First-principles data

[PBEsol] CrIrSiV (No. 216), (110) face, film 6.2 angstroms in thickness (remark: doubtful): mean nearest-neighbour distance = 2.467 Å, slab thickness between the outermost nuclei = 4.363 Å, shortest interatomic distance d_min = 2.436 Å
[r2SCAN] AsIn₂Sb (No. 122), (110) face, film 11.2 angstroms in thickness: mean nearest-neighbour distance = 2.684 Å, slab thickness between the outermost nuclei = 9.575 Å, shortest interatomic distance d_min = 2.607 Å
[r2SCAN] GeZr₂ (No. 129), (001) face, film 7.7 angstroms in thickness: mean nearest-neighbour distance = 2.807 Å, slab thickness between the outermost nuclei = 5.043 Å, shortest interatomic distance d_min = 2.796 Å
[r2SCAN] Mg₃YZn₃ (No. 176), (0001) face, film 6.8 angstroms in thickness: mean nearest-neighbour distance = 2.775 Å, slab thickness between the outermost nuclei = 4.775 Å, shortest interatomic distance d_min = 2.661 Å
[HSE06] ytterbium dibromide (No. 60), (010) face, film 8.1 angstroms in thickness: mean nearest-neighbour distance = 2.843 Å, slab thickness between the outermost nuclei = 6.616 Å, shortest interatomic distance d_min = 2.812 Å
[PBEsol] B₂Fe₄Nb (No. 65), (100) face, film 8.4 angstroms in thickness: mean nearest-neighbour distance = 2.047 Å, slab thickness between the outermost nuclei = 7.007 Å, shortest interatomic distance d_min = 1.681 Å
[HSE06+D3] Mo₂S₃Se (No. 26), two-dimensional structure, 3-layer: mean nearest-neighbour distance = 2.400 Å, thickness between the outermost atoms = 15.99 Å, average interlayer spacing = 6.367 Å
[PBEsol] PtSeSn, (100)-oriented film, thickness ~9 Å, Pb replacing the outermost Sn atoms: mean nearest-neighbour distance = 2.526 Å, thickness between the outermost atoms = 7.969 Å, distance from a substituted site to the nearest host atom in the film = 2.669 Å
[r2SCAN] Ca2ZnNAs (P21/m), (100) surface, 12.7 Å film: mean nearest-neighbour distance = 2.230 Å, slab thickness between the outermost nuclei = 10.52 Å, shortest interatomic distance d_min = 1.907 Å
[PBEsol] AlRu₄Ta₂Ti, (110)-oriented film, thickness ~9 Å, Ir replacing the outermost Al atoms: mean nearest-neighbour distance = 2.578 Å, thickness between the outermost atoms = 6.742 Å, distance from a substituted site to the nearest host atom in the film = 2.609 Å
[HSE06] Rb2NaCrF6 (Fm-3m), (110) surface, 8.9 Å film: mean nearest-neighbour distance = 2.123 Å, slab thickness between the outermost nuclei = 8.493 Å, shortest interatomic distance d_min = 1.858 Å
[r2SCAN] AgAlZr₂ (No. 139), (100) face, film 6.4 angstroms in thickness: mean nearest-neighbour distance = 2.935 Å, slab thickness between the outermost nuclei = 4.301 Å, shortest interatomic distance d_min = 2.901 Å